Calculated properties

Task: estimate the PBEsol result for In5Au3Ag3Cu (P3m1).
Answer: N(E) within ~0.4 eV of EF 0.370 states/eV per atom

Q: What does r2SCAN+D3(BJ)-ATM+SOC give for W4Nb2C3N3 (P3m1)?
A: The N(E) within ~0.4 eV of EF is 0.248 states/eV per atom.